Computed values

formula & symmetry & system & theory & remark & result \\
\hline
ML α-In$_{2}$Se$_{3}$ & - & subjected to -4% biaxial strain, after structural optimization of a polar input geometry, tetracoordinate metal beneath hexacoordinate metal & DFT-LDA & not checked against measurements; another form is lower than the polar one & E$_{VBM}$ − E$_{vac}$ (top side) -6.145 eV; energy of the conduction band bottom with the top-side vacuum level set to zero -5.410 eV \\
cubic RhSi & P2$_{1}$3, No. 198 & free-standing [110] NW (diameter 0.86 nm), Rh$_{15}$Si$_{15}$ per period, 30 atoms in total & PBEsol + non-self-consistent spin-orbit coupling on rescaled r2SCAN geometries & functionals differ widely on its moments & N(E$_{F}$) 0.526 states/(eV atom) \\